Computed values

1. 2H-WSe2, at 2 GPa: rev-vdW-DF2 wavenumber of the lowest-lying optical phonon at the Brillouin zone centre (negative if imaginary) 28.43 1/cm